Calculated properties

CoPtNi2 [No. 119], N_i[0], relative to the pure elements, supercell of 32 atoms by OFR2 (remark: doubtful: it includes the strain energy of another functional's geometry) → formation energy 0.6 eV
Zr2AgS4 [No. 141], V_Zr[0], cell size N_atoms = 28 by DFT (PBEsol) → density of states within about 0.4 eV of the Fermi level 0.098 states/eV per atom
Ru3Rh3Co2 [No. 166] by DFT (PBEsol) → formation energy 0.1 eV per atom
Tl4SSe [P-1] by DFT (r2SCAN) → bulk modulus 16 GPa
(010)-oriented MnP-type vanadium monosulfide surface, film 9.5 angstroms in thickness by DFT (PBEsol) → calculated band gap 0.0 eV
Lu2ScAlO6 [R3], Zr substituting for Sc, 1 in 4 by RS-DDH → calculated widest gap near the Fermi level 4.120 eV, calculated gap between filled and empty levels 2.363 eV, net spin moment of the cell 1 μB, largest spin moment on one atom 0.161 μB
Sn2S3Te [No. 26], two-dimensional (2D) nanosheet, thickness of 2 layers by rVV10 (remark: doubtful) → work function 5.8 eV
zinc silicate-V, Ga_Si, 1 in every 4 substituted by hybrid DFT (HSE06) (remark: doubtful: it includes the strain energy of another functional's geometry) → substitution energy 5.1 eV